Simulation summary

DFT (PBEsol) predicts that wurtzite GaN with Gd on 33.3% of the cation sites (stress-free, one quasi-random Ga32Gd16N48 cell) (remark: not checked against measurements) has an electromechanical coupling kt² of 8.2 %. DFT-LDA gives wurtzite AlN with Mg on 8.33% of the cation sites and Zr on 8.33% of the cation sites ((0001) film at -3% biaxial strain, one quasi-random Al40Mg4Zr4N48 cell) (remark: the same calculation in r2SCAN+rVV10 missed its lab check) an electromechanical coupling kt² of 5.5 %. DFT-LDA gives Zn-Si co-doped wurtzite AlN with 16.7% Zn and 16.7% Si on the cation sites ((0001) film, ε_xx = ε_yy = +2%, single SQS cell (Al32Zn8Si8N48)) (remark: the same calculation in r2SCAN+rVV10 missed its lab check) an electromechanical coupling kt² of 8.8 %. r²SCAN+rVV10 gives Mg-substituted wurtzite ZnO (66.7% cation-site substitution) ((0001) film, ε_xx = ε_yy = -1%, single SQS cell (Mg32Zn16O48)) (remark: not checked against measurements) an electromechanical coupling kt² of 15.1 %. HSE06 hybrid DFT gives wurtzite Al0.67Sc0.33N with Be on 6.25% of the cation sites and compensating vacancies on 2.08% of the N sites (cell and ions relaxed to zero stress, single Al29Sc16Be3N47 SQS cell) (remark: the same calculation in r2SCAN+rVV10 missed its lab check) an electromechanical coupling kt² of 21.7 %. DFT-LDA predicts that wurtzite Al0.67Sc0.33N with Ga on 16.7% of the cation sites (stress-free, one quasi-random Al24Sc16Ga8N48 cell) (remark: the same calculation in r2SCAN+rVV10 missed its lab check) has an electromechanical coupling kt² of 21.6 %. DFT (PBEsol) predicts that Li-In co-doped wurtzite ZnO with 25% Li and 25% In on the cation sites (cell and ions relaxed to zero stress, single Zn24Li12In12O48 SQS cell) (remark: not checked against measurements; the gap is narrow, which makes responses unsure) has an electromechanical coupling kt² of 18.0 %. DFT-LDA gives w-AlN:Sc with Sc at 50% of cation sites, filling adjacent (0001) cation layers successively (Al24Sc24N48 supercell, zero stress) (remark: the same calculation in r2SCAN+rVV10 missed its lab check) an electromechanical coupling kt² of 15.4 %. DFT-LDA gives Zn-Hf co-doped wurtzite AlN with 8.33% Zn and 8.33% Hf on the cation sites ((0001) film, ε_xx = ε_yy = -2%, single SQS cell (Al40Zn4Hf4N48)) (remark: the same calculation in r2SCAN+rVV10 missed its lab check) an electromechanical coupling kt² of 6.2 %. DFT-LDA predicts that Lu-substituted wurtzite GaN (16.7% cation-site substitution) ((0001) film, ε_xx = ε_yy = +3%, single SQS cell (Ga40Lu8N48)) (remark: not checked against measurements) has an electromechanical coupling kt² of 12.1 %. r2SCAN meta-GGA gives wurtzite AlN with Hf on 6.25% of the cation sites and compensating vacancies on 2.08% of the cation sites ((0001) film at -2% biaxial strain, one quasi-random Al44Hf3N48 cell) (remark: the same calculation in r2SCAN+rVV10 missed its lab check) an electromechanical coupling kt² of 4.4 %. r²SCAN+rVV10 predicts that Mg-Ti co-doped wurtzite AlN with 16.7% Mg and 16.7% Ti on the cation sites ((0001) film, ε_xx = ε_yy = +2%, single SQS cell (Al32Mg8Ti8N48)) (remark: this method missed its lab check) has an electromechanical coupling kt² of 24.0 %. DFT (PBEsol) gives Ca-Si co-doped wurtzite Al0.67Sc0.33N with 2.08% Ca and 2.08% Si on the cation sites (cell and ions relaxed to zero stress, single Al30Sc16SiCaN48 SQS cell) (remark: the same calculation in r2SCAN+rVV10 missed its lab check) an electromechanical coupling kt² of 23.4 %. r²SCAN+rVV10 predicts that wurtzite ZnO:Si with 2.08% cation-site substitution and 2.08% of cation sites vacant for charge compensation (cell and ions relaxed to zero stress, single Zn46SiO48 SQS cell) (remark: not checked against measurements) has an electromechanical coupling kt² of 8.5 %. r²SCAN+rVV10 predicts that GaN in the wurtzite structure with 4.17% of its cations and 4.17% of its nitrogen atoms removed to form compensating vacancies (Ga46N46 supercell, zero stress) (remark: not checked against measurements) has an electromechanical coupling kt² of 1.0 %. r²SCAN+rVV10 predicts that Mg-Ti co-doped wurtzite AlN with 8.33% Mg and 8.33% Ti on the cation sites ((0001) film, ε_xx = ε_yy = -2%, single SQS cell (Al40Mg4Ti4N48)) (remark: this method missed its lab check) has an electromechanical coupling kt² of 5.4 %. r²SCAN+rVV10 predicts that Li-Zr co-doped wurtzite GaN with 4.17% Li and 8.33% Zr on the cation sites (cell and ions relaxed to zero stress, single Ga42Zr4Li2N48 SQS cell) (remark: not checked against measurements) has an electromechanical coupling kt² of 3.3 %. DFT-LDA gives Y-substituted wurtzite GaN (33.3% cation-site substitution) ((0001) film, ε_xx = ε_yy = 0%, single SQS cell (Ga32Y16N48)) (remark: not checked against measurements) an electromechanical coupling kt² of 11.9 %. DFT-LDA gives wurtzite AlN with Sc on 25% of the cation sites ((0001) film at -3% biaxial strain, one quasi-random Al36Sc12N48 cell) (remark: the same calculation in r2SCAN+rVV10 missed its lab check) an electromechanical coupling kt² of 7.0 %. DFT-LDA gives Li-Zr co-doped wurtzite GaN with 2.08% Li and 4.17% Zr on the cation sites (cell and ions relaxed to zero stress, single Ga45Zr2LiN48 SQS cell) (remark: not checked against measurements) an electromechanical coupling kt² of 2.6 %. DFT (PBEsol) predicts that wurtzite AlN with Li on 8.33% of the cation sites and Hf on 16.7% of the cation sites (stress-free, one quasi-random Al36Hf8Li4N48 cell) (remark: the same calculation in r2SCAN+rVV10 missed its lab check) has an electromechanical coupling kt² of 21.0 %. DFT-LDA predicts that Yb-substituted wurtzite AlN (25% cation-site substitution) (cell and ions relaxed to zero stress, single Al36Yb12N48 SQS cell) (remark: the same calculation in r2SCAN+rVV10 missed its lab check) has an electromechanical coupling kt² of 15.3 %. r2SCAN meta-GGA gives La-substituted wurtzite AlN (8.33% cation-site substitution) ((0001) film, ε_xx = ε_yy = +1%, single SQS cell (Al44La4N48)) (remark: the same calculation in r2SCAN+rVV10 missed its lab check) an electromechanical coupling kt² of 7.7 %. r²SCAN+rVV10 gives Gd-substituted wurtzite GaN (25% cation-site substitution) (cell and ions relaxed to zero stress, single Ga36Gd12N48 SQS cell) (remark: not checked against measurements) an electromechanical coupling kt² of 6.1 %.